| Formula | Symmetry | System | Method | Result |
|---|---|---|---|---|
| Li4HF3 | Pm-3m | shear strain of +0.75% between the [110] and [001] directions | LDA | energy relative to the unstrained cell 0.092 meV/atom; shear stress 0.507 GPa |
| MoO3 | P63 | -1.2% biaxial strain parallel to (10-10) | r2SCAN+SOC | energy relative to the unstrained cell 2.117 meV/atom; mean in-plane stress, positive in tension -2.352 GPa |